Simulation summary

| compound | space group | system | functional | remark | result |
|---|---|---|---|---|---|
| (100) half-Heusler MgPtSb surface | - | - | DFT-r2SCAN | - | surface energy σ 1.18 J m⁻² |
| Ca3IrC | Immm | - | r2SCAN+rVV10 | - | theoretical density 3.77 g/cm³; E$_{coh}$ 4.61 eV/atom; density of states at the Fermi level 0.673 per eV per atom |
| Si with 3×10¹⁴ cm⁻³ B at −0.55% strain | - | - | effective-mass theory with HSE06 parameters and dopant level | - | dopant binding energy E$_{B}$ 37.3 meV; √⟨r²⟩ 2.89 nm |
| (001) Sr$_{3}$Ga$_{2}$O$_{5}$I$_{2}$ surface | No. 139 | - | HSE06, with the vacuum from r2SCAN+rVV10 | - | IP (HSE06) 6.92 eV; HSE06 electron affinity of the most stable surface 4.55 eV |
| Zn2ScO2N | P-3m1 | - | DFT-r2SCAN | - | calculated direct gap E$_{g}$^dir 1.05 eV |
| MgZnO$_{2}$ | No. 166 | - | DFT-r2SCAN | - | shear modulus 92 GPa; Young's modulus 236 GPa |
| polycrystalline Cu containing 0.12% In (grain size 60 nm, Σ5(100) twist boundaries) | - | - | PBE segregation energy in McLean's isotherm | - | grain-interior solute concentration 0.005 at% |
| Ni$_{24}$Si$_{8}$C | No. 123 | spin polarisation off | DFT-r2SCAN | - | volume 10.3 A^3/atom |
| (001) PbOF surface | No. 115 | - | DFT-r2SCAN | - | VBM depth below vacuum 5.56 eV |
| (100) BaCaRh$_{4}$ surface | No. 216 | - | DFT-PBE | - | surface energy σ 1.00 J m⁻² |
| Cl\|Si1Ge4Si1\|NC at +1% strain with 24.5×10¹² holes per cm² | - | - | DFT-r2SCAN | - | Stark shift of E$_{g}$ -99 meV; gate electrode voltage -2.83 V; capacitance equivalent thickness 1.66 nm |
| Zr$_{2}$Pb$_{2}$C | No. 164 | - | DFT-r2SCAN | - | theoretical density 8.92 g/cm³; energy relative to the most stable decomposition products 137 meV per atom; E$_{coh}$ 5.43 eV/atom; density of states at the Fermi level 0.77 per eV per atom |
| NaNi3O6 | C2/m | neutral O vacancy | r2SCAN+U | - | vacancy-induced change in total magnetic moment -2 μB |
| Th$_{3}$Ir | No. 221 | - | DFT-PBE | - | volume 26.9 A^3/atom |
| Ba$_{2}$BiInO$_{6}$ | No. 12 | - | DFT-r2SCAN | - | calculated VBM–CBM gap 0.67 eV |
| SbO(PO$_{4}$) | No. 15 | (110) face, against: SiC | band alignment (HSE06, as a correction to r2SCAN+rVV10) | - | CBO with respect to cubic SiC (HSE06) -2.89 eV; HSE06 valence band offset (hole barrier) from cubic SiC 5.60 eV; limiting injection barrier from cubic SiC (HSE06) -2.89 eV |
| YCu$_{2}$InP$_{2}$ | No. 164 | - | DFT-r2SCAN | - | formation energy per atom -0.63 eV/atom |
| NdRhSn2 | Cmcm | - | DFT-r2SCAN | - | formation energy per atom -0.79 eV/atom |
| WTeSe | No. 12 | - | optB86b-vdW | - | energy of exfoliation 25.1 meV Å⁻² |
| HfN on nitride planes Al·Al·Al·Al·Al·Al·Al·Al·Al·Al·Al·Al·Al·Al on GaN at −2.4% strain, In in channel plane 4 | - | - | DFT-PBEsol | planes in order from the GaN | sheet carrier density 40.3 10¹²/cm²; avg. barrier height 1.42 eV; lowest buckling distance among the nitride planes 0.59 Å; two-dimensional electron gas (2DEG) depth 7.71 Å; intersubband spacing 1.11 eV |
| Sc6TeO12 | R-3 | - | DFT-r2SCAN | - | calculated VBM–CBM gap 4.31 eV |
| Tl2Cu2SiS4 | Ccce | (010) surface | r2SCAN+rVV10 | - | ionization potential (semilocal DFT) 3.70 eV; electron affinity at the semilocal level 2.65 eV |
| GeI$_{2}$ | No. 166 | - | rev-vdW-DF2 | - | magnetic moment per atom 0.00 μB/atom |
| Ca$_{3}$CdS$_{4}$ | No. 221 | - | r2SCAN+rVV10 | - | volume 22.1 A^3/atom |
| ThTeF2 | R3m | - | r2SCAN+D4 | - | theoretical density 8.03 g/cm³; energy relative to the most stable decomposition products 31 meV per atom |
| CaBiO$_{2}$Br | No. 107 | - | DFT-r2SCAN | - | energy relative to the most stable decomposition products 11 meV per atom |
| LaIr$_{3}$Zn$_{2}$ | No. 191 | - | DFT-PBE | - | magnetic moment per atom 0.00 μB/atom |
| ZrOsGe | No. 189 | - | DFT-r2SCAN | - | theoretical density 11.80 g/cm³; E$_{coh}$ 6.58 eV/atom; density of states at the Fermi level 0.444 per eV per atom |
| LaBN$_{2}$ | No. 166 | - | r2SCAN+rVV10 | - | theoretical density 4.43 g/cm³; E$_{coh}$ 6.53 eV/atom |
| tetragonal Ni2DyGe2 | I4/mmm | (001) facet | PET-MAD | - | transition-state energy for N$_{2}$ dissociation (MLIP energies and geometries) 0.69 eV; E$_{ads}$(N$_{2}$, molecular) (MLIP energies and geometries) -0.61 eV; dissociative adsorption energy of N$_{2}$ with fragments on neighboring sites, relaxed and evaluated with a machine-learned potential -0.66 eV |
| AuIn$_{2}$ (C$_{1}$) (In richness: 0.3) | - | - | Our DFT code (PBE, five facets) | - | relative surface area of {100} faces 0.000 %; spread of work function values 125 meV; average surface stress 0.867 N/m |
| CuGaS$_{2}$:Zn (N_Zn = 10^20.7 cm⁻³, T$_{growth}$ = 650 °C, anion share = 1, Cu share = 0.75) | - | - | VASP (PBEsol with hybrid band edges) | - | log10 p (cm^-3) 15.50; acceptor level measured from the valence-band edge 0.166 eV; log10(compensating charge concentration [cm^-3]) 20.07; base-10 logarithm of the equilibrium solubility in cm⁻³ 21.22; supersaturation of the dopant -0.100 eV |